First-principles data

Within PBEsol ΔSCF on r2SCAN+rVV10 geometries, a C atom (in CHMnO2; bonded to H and 2 O) of the adsorbed product of the step O-Mn(EtCp)* + HCOOH → O-Mn(O2CH)* + EtCpH (earlier: Mn(EtCp)2 binds at O-H and loses EtCp as EtCpH) on α-cristobalite SiO2(101) with 4.9 single silanols per nm² (coverage 0.61 per nm²) (remark: not checked against measurements; the product may have lower forms; less sure, as electrons probably drifted into a level that the hole pulls down) is found to have a C 1s XPS chemical shift with respect to C bound to H and 2 O in gas-phase HCOOH of -1.48 eV.